When the step along [0001] on the (10-10) surface of Ru (P63/mmc) (unreconstructed, terrace ending in a close pair of planes, one layer high, from the vicinal (4-1-30) surface with terraces 9.4 Å wide, second lowest-energy edge termination in PBEsol, whose least coordinated atom is Ru with 5 neighbours) is calculated with GGA-PBEsol (remark: the same calculation in r2SCAN+rVV10 missed its lab check), the E_step per period along the step is 1151 meV and the ledge energy per unit length is 271.7 meV/Å.
When the reaction C2H3O2* + NH3 → AcOH + NH2* at a full inhibitor layer of acetic acid (bound by AcOH + OH* → C2H3O2* + H2O; 0.7 per nm²) on methylated amorphous SiO2 (a model of SiOCH), with 2.8 Si-CH3 and 1.4 OH per nm² (1.45 nm² cell) is calculated with ωB97M-V//r²SCAN+rVV10 (remark: r2SCAN+rVV10 missed its lab check on layers' densities and losses; one patch of a glass that a learned potential made; the slab may have a lower form), the activation barrier from the adsorbed state is 0.75 eV, the transition-state energy relative to the separated reactants is 0.44 eV, the reaction energy with the products still adsorbed, referenced to the separated reactants is -0.11 eV, the net reaction energy with reactants and products at infinite separation is 0.45 eV and the byproduct desorption energy, E_des is 0.56 eV.